Computed values

compound  symmetry  system  method  result
ordered Ge₀.₅Si₀.₅C  P-4m2  biaxially strained by +2% in the (001) plane  mBEEF  elastic strain energy 13.52 meV/atom; average in-plane normal stress (+ tensile, − compressive) 8.727 GPa
Ga₂Al₂AsSb₃  P3m1  biaxially strained by +1% in the (11-20) plane  DFT-HSE06  elastic strain energy 2.131 meV/atom; average in-plane normal stress (+ tensile, − compressive) 1.220 GPa
RbCd₄P₂As  R-3m  biaxially strained by +1.5% in the (0001) plane  MACE-MPA-0 (machine-learned potential)  elastic strain energy 3.039 meV/atom; average in-plane normal stress (+ tensile, − compressive) 1.185 GPa
CdAlAsSe  R3m  biaxially strained by -1% in the (0001) plane  SCAN  elastic strain energy 2.003 meV/atom; average in-plane normal stress (+ tensile, − compressive) -1.182 GPa
Ba₃SrTa₂O₉  P-3m1  biaxially strained by +1% in the (0001) plane  DFT-PBEsol  elastic strain energy 1.696 meV/atom; average in-plane normal stress (+ tensile, − compressive) 1.742 GPa
HgSc₂Se₂Te₂  C2  biaxially strained by +1.5% in the (001) plane  DFT-PBEsol  elastic strain energy 1.679 meV/atom; average in-plane normal stress (+ tensile, − compressive) 0.574 GPa
Ti₄Fe  I4/m  biaxially strained by +0.8% in the (001) plane  MACE-MPA-0 (machine-learned potential)  elastic strain energy 1.327 meV/atom; average in-plane normal stress (+ tensile, − compressive) 1.736 GPa
strontium selenate  I4₁/a  biaxially strained by -0.75% in the (001) plane  DFT (LDA)  elastic strain energy 0.992 meV/atom; average in-plane normal stress (+ tensile, − compressive) -1.282 GPa
chalcopyrite copper aluminum disulfide  -  uniaxial strain ∥ [001]: +1%  DFT-PBEsol  elastic strain energy 0.357 meV/atom; uniaxial stress σ (positive in tension) 0.641 GPa
Ti₃Sn  Pm-3m  biaxially strained by +0.8% in the (001) plane  PET-OMat-S (machine-learned potential)  elastic strain energy -0.086 meV/atom; average in-plane normal stress (+ tensile, − compressive) 0.006 GPa
BAl2N3  Cc  +1% biaxial strain in the (100) plane  DFT-PBEsol  elastic strain energy 3.096 meV/atom; average in-plane normal stress (+ tensile, − compressive) 5.540 GPa
GaAl₃P₂Sb₂  P-4m2  uniaxial strain ∥ [001]: -1%  MS-B86bl  elastic strain energy 0.565 meV/atom; uniaxial stress σ (positive in tension) -0.684 GPa
CoNi3Si8  Pm-3m  -2.25% uniaxial strain along [110], other dimensions held  GFN1-xTB (tight binding)  elastic strain energy 3.399 meV/atom; uniaxial stress σ (positive in tension) -3.671 GPa
ordered AlAs₀.₅Sb₀.₅  P-4m2  ε = -1.5% along [110], all other strain components zero  DFT-r2SCAN  elastic strain energy 1.845 meV/atom; uniaxial stress σ (positive in tension) -1.514 GPa
rhombohedral LaGaO3  R-3c  +3.6% uniaxial strain along [1-100], other dimensions held  DFT-PBEsol  elastic strain energy 13.40 meV/atom; uniaxial stress σ (positive in tension) 9.731 GPa
strontium aluminum niobate  Fm-3m  biaxially strained by -1% in the (110) plane  MACE-MPA-0 (machine-learned potential)  elastic strain energy 2.625 meV/atom; average in-plane normal stress (+ tensile, − compressive) -3.504 GPa